r2SCAN+rVV10 gives the reaction O-SiH2(NEt2)* + H → O-SiH2(NEtCHMe)* + H2 (hydrogen abstraction by a radical; following O-H* + SiH2(NEt2)2 → O-SiH2(NEt2)* + HNEt2; the grafted Si is bonded to one O of the surface) on α-cristobalite SiO2(101) with 4.9 single silanols per nm² (1.63 nm² cell) (remark: not checked against measurements; no other adsorption site was searched) a reactant adsorption energy (negative if bound) of -0.07 eV.
RPBE//r2SCAN+rVV10 predicts that the etch step (*Ge)(*Si)SiCl2 + HCl(g) → (*Ge)SiCl3 + *SiH (HCl breaking the Si-Si back bond; once the site has reacted with 1 Cl2; Ge in place of one of the site's Si neighbours) on chlorine-passivated Si(100)-2×1 surface with one chlorine atom on each dimer atom (supercell cross-section 1.18 nm²) (remark: not checked against measurements; includes the strain of a crowded layer) has a reactant adsorption energy (negative if bound) of 0.05 eV and an energy of the product state with respect to the non-interacting reactants of 0.58 eV.